Computed values

The (001) surface of B1 CdO (slab thickness = 7.2 Å) was studied in SevenNet-l3i5 (machine-learned potential), where its surface energy σ equals 0.52 J m-2. When CdO (Fm-3m) is measured, the mean surface energy is 0.5 J/m² (rough surface enthalpy from heat of dissolution of powder, heat of solution calorimetry).

The (110) surface of chalcopyrite BeSiAs2 (space group I-42d) (15.1 Å film) was studied in MACE-MPA-0 (machine-learned potential), where its surface energy σ equals 0.82 J m-2.

Within PBE, the (110) surface of rock-salt PbTe (space group Fm-3m) (9.1 Å film) (remark: doubtful: it includes the strain energy of another functional's geometry) is found to have a surface energy σ of 0.27 J m-2.

Within PBEsol, the (010) surface of baddeleyite (ZrO$_{2}$) (slab thickness = 5.2 Å) is found to have a surface energy σ of 2.41 J m-2. Measurements on ZrO2 (monoclinic, P21/c) find a mean surface energy of 2.9 J/m² (surface enthalpy, hydrated surface, averaged over facets, calorimetry on nanoparticles).

The (0001) surface of D019 Ti$_{3}$Sn (space group P6$_{3}$/mmc) (slab thickness = 9.4 Å) was studied in LDA (remark: doubtful: it includes the strain energy of another functional's geometry), where its surface energy σ equals 1.82 J m-2.

The (11$\bar{2}$0) surface of MgZn$_{2}$Te$_{3}$ (space group P3m1) (slab thickness = 8.9 Å) was studied in SevenNet-0 (machine-learned potential), where its surface energy σ equals 0.24 J m-2.

Within PBE, the (001) surface of PdAg$_{2}$ (space group Immm) (slab thickness = 17.3 Å) is found to have a surface energy σ of 0.99 J m-2.

Within MACE-MPA-0+D3(BJ) (machine-learned potential), the (100) surface of rutile TiO2 (space group P42/mnm) (11.5 Å film) is found to have a surface energy σ of 1.05 J m-2. When TiO2 (rutile, P42/mnm) is measured, the mean surface energy is 2.2 J/m² (calorimetry).

The (100) surface of PbSnSe$_{2}$ (space group P4/nmm) (slab thickness = 4.3 Å) was studied in PBE, where its surface energy σ equals 0.15 J m-2.

The (010) surface of CdHgZnTe$_{3}$ (space group Imm2) (slab thickness = 4.6 Å) was studied in PBE, where its surface energy σ equals 0.13 J m-2.

The (010) surface of Al3PAsSb (space group Cm) (4.1 Å film) was studied in PBEsol, where its surface energy σ equals 0.63 J m-2.

Within SevenNet-l3i5 (machine-learned potential), the (010) surface of CoAuSe$_{4}$ (space group P2$_{1}$/c) (slab thickness = 6.0 Å) is found to have a surface energy σ of 0.17 J m-2.

Within MACE-MPA-0 (machine-learned potential), the (010) surface of TaWSi$_{4}$ (space group Cmmm) (slab thickness = 4.0 Å) is found to have a surface energy σ of 2.07 J m-2.

The (010) surface of ordered Ge$_{0.25}$Si$_{0.75}$O$_{2}$ (space group Immm) (slab thickness = 9.0 Å) was studied in LAK (remark: doubtful: it includes the strain energy of another functional's geometry), where its surface energy σ equals 1.41 J m-2.

Within PET-MAD-S 1.6 (machine-learned potential), the (010) surface of ordered Hf$_{0.5}$Ti$_{0.5}$O$_{2}$ (space group P2$_{1}$/m) (slab thickness = 7.7 Å) is found to have a surface energy σ of 0.66 J m-2.

The (11$\bar{2}$0) surface of MgO$_{2}$ (space group R$\bar{3}$m) (slab thickness = 6.3 Å) was studied in PBE (remark: doubtful: it includes the strain energy of another functional's geometry), where its surface energy σ equals 1.39 J m-2.

The (001) surface of WMoC (space group P21/c) (6.0 Å film) was studied in PBEsol, where its surface energy σ equals 3.53 J m-2.

The (001) surface of CoSbS (space group P213) (8.8 Å film) was studied in LDA+U (remark: doubtful: it includes the strain energy of another functional's geometry), where its surface energy σ equals 1.15 J m-2.

Within PET-MAD-S 1.6 (machine-learned potential), the (10$\bar{1}$0) surface of AlGa$_{5}$N$_{6}$ (space group P31m) (slab thickness = 4.8 Å) is found to have a surface energy σ of 1.98 J m-2.

The (001) surface of W$_{2}$MoSi$_{6}$ (space group C222) (slab thickness = 13.2 Å) was studied in PET-OMAD-S (machine-learned potential), where its surface energy σ equals 1.90 J m-2.

Within PBE, the (11$\bar{2}$0) surface of Bi-I (slab thickness = 11.5 Å) is found to have a surface energy σ of 0.36 J m-2. In the lab, Bi (phase not stated) shows a mean surface energy of 0.5 J/m² (513 K).

Within PBE, the (010) surface of K2AgTaS4 (space group Fddd) (6.8 Å film) is found to have a surface energy σ of 0.15 J m-2.

Within PBEsol, the (010) surface of Rh$_{2}$Sn (space group Pnma) (slab thickness = 6.3 Å) is found to have a surface energy σ of 1.82 J m-2.

Within r2SCAN+rVV10, the (001) surface of NaCl-type YSb (slab thickness = 15.3 Å) (remark: doubtful: it includes the strain energy of another functional's geometry) is found to have a surface energy σ of 0.72 J m-2.